{"formula": "KCuTiSe2S", "sg": "P21/m", "xc": "r2SCAN", "electrons per atom (filled shells, K 3p)": 6.0, "band centre from the valence band top (filled shells, K 3p) [eV]": -14.52, "electrons per atom (filled shells, Cu 3d)": 9.7, "band centre from the valence band top (filled shells, Cu 3d) [eV]": -2.72, "electrons per atom (filled shells, Ti 3d)": 2.6, "band centre from the valence band top (filled shells, Ti 3d) [eV]": -3.25}
{"formula": "TlAgThCl₆", "sg": "P3̄1c", "xc": "r2SCAN+rVV10", "electrons per atom (filled shells, Tl 6s)": 2.0, "band centre from the valence band top (filled shells, Tl 6s) [eV]": -3.25, "electrons per atom (filled shells, Tl 6p)": 0.7, "electrons per atom (filled shells, Ag 4d)": 9.9, "band centre from the valence band top (filled shells, Ag 4d) [eV]": -1.63, "electrons per atom (filled shells, Th 6d)": 2.0}
{"formula": "Sc2NiIrAl4", "sg": "Amm2", "xc": "r2SCAN", "electrons per atom (filled shells, Al 3p)": 2.4, "band centre from the Fermi level (filled shells, Al 3p) [eV]": -3.18}
{"formula": "BaSr₂Fe₂N₄", "sg": "Immm", "xc": "r2SCAN", "electrons per atom (filled shells, Ba 5p)": 5.9, "band centre from the valence band top (filled shells, Ba 5p) [eV]": -12.93, "electrons per atom (filled shells, Fe 3d)": 6.3, "band centre from the valence band top (filled shells, Fe 3d) [eV]": -2.48, "electrons per atom (filled shells, N 2p)": 4.4, "band centre from the valence band top (filled shells, N 2p) [eV]": -2.84}
{"formula": "Hf₃Zr₃Sn₂", "sg": "Pmmm", "xc": "r2SCAN", "electrons per atom (filled shells, Hf 5d)": 3.0, "band centre from the Fermi level (filled shells, Hf 5d) [eV]": -1.75, "electrons per atom (filled shells, Zr 4d)": 3.2, "band centre from the Fermi level (filled shells, Zr 4d) [eV]": -1.66, "electrons per atom (filled shells, Sn 5s)": 1.2, "band centre from the Fermi level (filled shells, Sn 5s) [eV]": -8.39}
{"formula": "Na₂Sc₂ZrSe₆", "sg": "C2/m", "xc": "r2SCAN+rVV10", "electrons per atom (filled shells, Sc 3d)": 1.6, "electrons per atom (filled shells, Zr 4d)": 2.6, "electrons per atom (filled shells, Se 4p)": 4.8, "band centre from the valence band top (filled shells, Se 4p) [eV]": -2.23}
{"formula": "NpFeCoP₂", "sg": "I4̄m2", "xc": "r2SCAN", "electrons per atom (filled shells, Np 6d)": 2.5, "electrons per atom (filled shells, Np 5f)": 4.2, "band centre from the Fermi level (filled shells, Np 5f) [eV]": -1.02, "electrons per atom (filled shells, Fe 3d)": 7.1, "band centre from the Fermi level (filled shells, Fe 3d) [eV]": -2.21, "electrons per atom (filled shells, Co 3d)": 8.0}
{"formula": "CuAg4", "sg": "C2/m", "xc": "r2SCAN", "electrons per atom (filled shells, Cu 3d)": 9.8, "band centre from the Fermi level (filled shells, Cu 3d) [eV]": -2.58, "electrons per atom (filled shells, Ag 4d)": 9.9, "band centre from the Fermi level (filled shells, Ag 4d) [eV]": -4.84}
{"formula": "Mg₂InVN₄", "sg": "Pmn2₁", "xc": "r2SCAN", "electrons per atom (filled shells, N 2p)": 4.4, "band centre from the valence band top (filled shells, N 2p) [eV]": -1.91}
{"formula": "Rb2MnGeBr6", "sg": "Fm-3m", "xc": "r2SCAN+U+rVV10", "electrons per atom (filled shells, Rb 4p)": 6.0, "band centre from the valence band top (filled shells, Rb 4p) [eV]": -10.37, "electrons per atom (filled shells, Mn 3d)": 5.2, "band centre from the valence band top (filled shells, Mn 3d) [eV]": -3.81, "electrons per atom (filled shells, Ge 4s)": 1.9, "band centre from the valence band top (filled shells, Ge 4s) [eV]": -6.34}
{"formula": "C20H14F4O4", "sg": "P-1", "xc": "r2SCAN+rVV10", "electrons per atom (filled shells, C 2p)": 2.6, "band centre from the valence band top (filled shells, C 2p) [eV]": -4.79, "electrons per atom (filled shells, H 1s)": 0.7, "band centre from the valence band top (filled shells, H 1s) [eV]": -5.52, "electrons per atom (filled shells, O 2p)": 4.4, "band centre from the valence band top (filled shells, O 2p) [eV]": -3.73}
{"formula": "Ba4Pd3Zn", "sg": "Pmm2", "xc": "r2SCAN", "electrons per atom (filled shells, Ba 5p)": 6.0, "band centre from the Fermi level (filled shells, Ba 5p) [eV]": -14.11, "electrons per atom (filled shells, Pd 4d)": 9.7, "band centre from the Fermi level (filled shells, Pd 4d) [eV]": -2.64, "electrons per atom (filled shells, Zn 3d)": 10, "band centre from the Fermi level (filled shells, Zn 3d) [eV]": -7.43}
{"formula": "K4CeY3Te8", "sg": "R-3m", "xc": "r2SCAN+rVV10", "electrons per atom (filled shells, Te 5s)": 1.7, "band centre from the valence band top (filled shells, Te 5s) [eV]": -10.71, "electrons per atom (filled shells, Te 5p)": 4.8, "band centre from the valence band top (filled shells, Te 5p) [eV]": -2.29}
{"formula": "C₁₀H₈N₂S₂", "sg": "C222₁", "xc": "r2SCAN+rVV10", "electrons per atom (filled shells, C 2p)": 2.8, "band centre from the valence band top (filled shells, C 2p) [eV]": -4.62, "electrons per atom (filled shells, H 1s)": 0.7, "band centre from the valence band top (filled shells, H 1s) [eV]": -5.63, "electrons per atom (filled shells, N 2p)": 3.6, "band centre from the valence band top (filled shells, N 2p) [eV]": -3.05}
{"formula": "Pd₃Ga₂S₂", "sg": "R3̄m", "xc": "r2SCAN", "electrons per atom (filled shells, Pd 4d)": 9.1, "band centre from the Fermi level (filled shells, Pd 4d) [eV]": -3.61, "electrons per atom (filled shells, Ga 4s)": 1.4, "band centre from the Fermi level (filled shells, Ga 4s) [eV]": -5.85, "electrons per atom (filled shells, Ga 4p)": 1.7, "band centre from the Fermi level (filled shells, Ga 4p) [eV]": -3.85}
{"formula": "Sc₃Ir₂Ga₄", "sg": "C2/m", "xc": "r2SCAN", "electrons per atom (filled shells, Ga 4p)": 2.4, "band centre from the Fermi level (filled shells, Ga 4p) [eV]": -3.06}
{"formula": "orthorhombic Fe₃B", "sg": "Pnma", "xc": "r2SCAN", "electrons per atom (filled shells, Fe 3d)": 6.7, "band centre from the Fermi level (filled shells, Fe 3d) [eV]": -2.86, "electrons per atom (filled shells, B 2p)": 2.8, "band centre from the Fermi level (filled shells, B 2p) [eV]": -4.53}
{"formula": "Fe₁₂GaSi₃", "sg": "R3̄m", "xc": "r2SCAN", "electrons per atom (filled shells, Si 3p)": 3.2, "band centre from the Fermi level (filled shells, Si 3p) [eV]": -4.69}
{"formula": "Rb3TeSe2", "sg": "P-62m", "xc": "r2SCAN+rVV10", "electrons per atom (filled shells, Se 4p)": 4.8, "band centre from the valence band top (filled shells, Se 4p) [eV]": -1.82}
{"formula": "C₈H₈N₂O₃", "sg": "P1̄", "xc": "r2SCAN+rVV10", "electrons per atom (filled shells, N 2p)": 3.6, "band centre from the valence band top (filled shells, N 2p) [eV]": -6.28}
{"formula": "ferrite (Fe)", "xc": "r2SCAN", "electrons per atom (filled shells, Fe 3d)": 6.8, "band centre from the Fermi level (filled shells, Fe 3d) [eV]": -2.33}
{"formula": "Ba2YbReO6", "sg": "Fm-3m", "xc": "r2SCAN", "electrons per atom (filled shells, Ba 5p)": 5.9, "band centre from the Fermi level (filled shells, Ba 5p) [eV]": -13.18, "electrons per atom (filled shells, Yb 5d)": 1.2, "band centre from the Fermi level (filled shells, Yb 5d) [eV]": -4.68, "electrons per atom (filled shells, Yb 4f)": 13.3, "band centre from the Fermi level (filled shells, Yb 4f) [eV]": -1.20}
{"formula": "Ba₂TaSe₂S₂", "sg": "I4/mmm", "xc": "r2SCAN+rVV10", "electrons per atom (filled shells, Ba 5p)": 6.0, "band centre from the Fermi level (filled shells, Ba 5p) [eV]": -13.55, "electrons per atom (filled shells, Ta 5d)": 3.9, "electrons per atom (filled shells, Se 4p)": 5.1, "band centre from the Fermi level (filled shells, Se 4p) [eV]": -2.71, "electrons per atom (filled shells, S 3p)": 4.8}
{"formula": "Sc₁₂Co₅In", "sg": "Immm", "xc": "r2SCAN", "electrons per atom (filled shells, In 5p)": 3.1, "band centre from the Fermi level (filled shells, In 5p) [eV]": -1.70}
{"formula": "LaAsSe", "sg": "Cmce", "xc": "r2SCAN+rVV10", "electrons per atom (filled shells, Se 4p)": 4.6, "band centre from the Fermi level (filled shells, Se 4p) [eV]": -2.28}
{"formula": "LaPdCuSb₂", "sg": "P4/nmm", "xc": "r2SCAN", "electrons per atom (filled shells, La 5d)": 2.1, "band centre from the Fermi level (filled shells, La 5d) [eV]": -2.63, "electrons per atom (filled shells, La 4f)": 0.2, "band centre from the Fermi level (filled shells, La 4f) [eV]": -1.65, "electrons per atom (filled shells, Pd 4d)": 9.4, "band centre from the Fermi level (filled shells, Pd 4d) [eV]": -3.18}
{"formula": "Ag₄AuBr₅", "sg": "R3m", "xc": "r2SCAN+rVV10", "electrons per atom (filled shells, Ag 4d)": 9.9, "band centre from the valence band top (filled shells, Ag 4d) [eV]": -2.80, "electrons per atom (filled shells, Au 5d)": 9.8, "band centre from the valence band top (filled shells, Au 5d) [eV]": -2.65, "electrons per atom (filled shells, Br 4p)": 5.5, "band centre from the valence band top (filled shells, Br 4p) [eV]": -3.40}
{"formula": "YGa₂Al₂", "sg": "I4/mmm", "xc": "r2SCAN", "electrons per atom (filled shells, Al 3p)": 2.0, "band centre from the Fermi level (filled shells, Al 3p) [eV]": -4.55}
{"formula": "Sc₆HfZr₃", "sg": "P2₁/m", "xc": "r2SCAN", "electrons per atom (filled shells, Sc 3d)": 1.8, "band centre from the Fermi level (filled shells, Sc 3d) [eV]": -0.93, "electrons per atom (filled shells, Hf 5d)": 3.1, "band centre from the Fermi level (filled shells, Hf 5d) [eV]": -1.07, "electrons per atom (filled shells, Zr 4d)": 3.3, "band centre from the Fermi level (filled shells, Zr 4d) [eV]": -1.11}
{"formula": "Tl₂ScInF₆", "sg": "R3̄", "xc": "r2SCAN", "electrons per atom (filled shells, Tl 6s)": 1.8, "band centre from the valence band top (filled shells, Tl 6s) [eV]": -3.59, "electrons per atom (filled shells, Tl 6p)": 0.5, "band centre from the valence band top (filled shells, Tl 6p) [eV]": -4.00, "electrons per atom (filled shells, Sc 3d)": 1.0, "band centre from the valence band top (filled shells, Sc 3d) [eV]": -4.87}
{"formula": "Y₃Al₃Sn₂", "sg": "Cmcm", "xc": "r2SCAN", "electrons per atom (filled shells, Sn 5p)": 2.9, "band centre from the Fermi level (filled shells, Sn 5p) [eV]": -3.15}
{"formula": "CsNbCl₆", "sg": "C2/c", "xc": "r2SCAN+rVV10", "electrons per atom (filled shells, Cs 5p)": 6.0, "band centre from the valence band top (filled shells, Cs 5p) [eV]": -5.73, "electrons per atom (filled shells, Nb 4d)": 3.4, "electrons per atom (filled shells, Cl 3p)": 5.4, "band centre from the valence band top (filled shells, Cl 3p) [eV]": -1.43}